Simulation summary

Pd-for-Ni substitution at the NiSi$_{0.5}$Ge$_{0.5}$(010)/Si$_{0.5}$Ge$_{0.5}$(001) interface, 1.62×10¹⁴/cm²; HSE (remark: an idealized interface; the same calculation in r2SCAN failed its lab check); energy relative to the main interface site (in place of Ni, in the second atomic layer of NiSi0.5Ge0.5): 0.00 eV; energy relative to the main interface site (in place of Ni, in the interior of NiSi0.5Ge0.5): 0.26 eV
NiSi(010)/Si(001) junction with Ru replacing Ni at the interface, 1.69×10¹⁴/cm²; r²SCAN (remark: an idealized interface; this method failed its lab check); energy relative to the main interface site (in place of Si, in the interior of Si): 2.45 eV; energy relative to the main interface site (in place of Ni, in the second atomic layer of NiSi): 0.00 eV; energy relative to the main interface site (in place of Ni, in the third atomic layer of NiSi): 0.18 eV; energy relative to the main interface site (in place of Ni, in the interior of NiSi): 0.35 eV